When RaB2H6 (R3m) is calculated with hybrid DFT (HSE06), the average electron effective mass is 0.89 m_e.

We ran HISS on In3Al2P2Bi3 (R3m) and found that its electronic density of states near the Fermi level (within about 0.2 eV) is 0.032 states/eV per atom.